{"compound": "amorphous InGaZnO4 of low density (5.24 g/cm³)", "system": "O atom (of a hydroxyl; neighbours Zn at 1.97 Å (which has 5 O), In at 2.14 Å (6 O); H at 0.978 Å; 0.98 Å from the defect) at interstitial H (charge -1; as a hydroxyl; nearest metals Zn at 2.5 Å, In at 2.7 Å, In at 2.9 Å, Zn at 3.0 Å and In at 3.4 Å)", "method": "HSE06 on r2SCAN geometries", "remark": "such values missed their lab check; a learned potential made the glass; the structure isn't a minimum in HSE06; it may ionize in a larger cell; metals trap two of the electrons, and in HSE06 such forms are almost never as stable as charge +1; the sign means little, as η is near 1", "C_Q(¹⁷O) [MHz]": 5.68, "quadrupolar asymmetry": 0.91}